{"compound": "RhZnSn", "space_group": "F-43m", "system": "(110) surface, 8.6 Å film", "method": "DFT-HSE06", "computed band gap [eV]": 0.00}
{"compound": "monoclinic ordered HfS0.5Te1.5", "space_group": "C2/m, monoclinic", "system": "atomically thin sheet, 1 layer", "method": "HSE12", "computed band gap [eV]": 0.49}
{"compound": "Ni6TiSi2Ge2", "space_group": "Amm2", "method": "HSEsol", "computed band gap [eV]": 0.00}
{"compound": "rhombohedral PbSnSSe(10-10) surface", "space_group": "R-3m, rhombohedral", "system": "4.8 Å film", "method": "DFT-HSE06", "remark": "doubtful: a label or description may not fit the structure that was computed", "computed band gap [eV]": 1.18}
{"compound": "InSn2", "system": "(001) slab, about 7 Å thick", "method": "sX-LDA", "computed band gap [eV]": 0.00}
{"compound": "tetragonal ordered In0.6Ga0.4As0.4Sb0.6(100) surface", "space_group": "I-4m2, tetragonal", "system": "4.4 Å film", "method": "DFT-HSE06", "computed band gap [eV]": 1.01}
{"compound": "orthorhombic YGaAlN3", "space_group": "Imm2, orthorhombic", "method": "DFT-PBEsol", "computed band gap [eV]": 1.51}
{"compound": "hexagonal La6Pt4CuAuIn6", "space_group": "P-62m, hexagonal", "method": "DFT-HSE06", "computed band gap [eV]": 0.00}
{"compound": "orthorhombic ZrPtGe", "space_group": "Pnma, orthorhombic", "method": "DFT-HSE06", "computed band gap [eV]": 0.00}
{"compound": "monoclinic rhodium diarsenide (RhAs2)", "space_group": "P21/c, monoclinic", "system": "(001) slab, 8.4 Å film", "method": "DFT-HSE06", "computed band gap [eV]": 0.00, "experiment": "bulk RhAs2 (P21/c): optical gap = 1.15 eV (300 K, direct)"}
{"compound": "rhombohedral Rh2NiAl4(0001) surface", "space_group": "R-3m, rhombohedral", "system": "13.3 Å film", "method": "HISS", "computed band gap [eV]": 0.00}
{"compound": "trigonal LaScNi2Ga2(10-10) surface", "space_group": "P-3m1, trigonal", "system": "14.7 Å film", "method": "r2SCAN+rVV10", "computed band gap [eV]": 0.00}